{"formula": "Al2O3-covered Al0.25Ga0.75N(0001)", "case": "Ga atom (bonded to 1 O at 1.91 Å and 3 N at 1.93 to 1.97 Å; 3.5 Å from the defect's centre; 0.9 Å into the Al0.25Ga0.75N from the interface at the Ga face (0001) of Al0.25Ga0.75N) at interstitial H (charge +1; 0.7 Å into the amorphous Al2O3 from the interface at the Ga face (0001) of Al0.25Ga0.75N) in a stack", "xc": "HSE06 ΔSCF", "remark": "atoms' shifts narrowly missed their lab check; one small model of the interface; the glass has partly ordered; a bond of the stack has broken", "Ga 2p BE shift vs. the same atom without the defect [eV]": 0.40}
{"formula": "amorphous InGaZnO_x (In/Ga/Zn molar ratio 1/3/2)", "case": "random atom, free of defects", "xc": "r2SCAN ΔSCF", "remark": "not checked against measurements; a learned potential made the glass", "Ga 2p BE shift vs. the defect-free film's Ga mean (average of 16 sites) [eV]": -0.05, "lowest Ga 2p core-level shift among 16 sites, relative to the mean Ga 2p binding energy of the defect-free film [eV]": -0.54, "XPS binding-energy shift of Ga 2p from the gallium average in the defect-free film (highest value among 16 sites) [eV]": 0.33, "site-to-site variation (1σ) in the Ga 2p core-level shift across 16 sites [eV]": 0.21, "avg. ΔBE(Ga 2p) (13 sites bonded to 4 O, vs. mean Ga BE of the defect-free film) [eV]": -0.04, "avg. ΔBE(Ga 2p) (3 sites bonded to 5 O, vs. mean Ga BE of the defect-free film) [eV]": -0.08}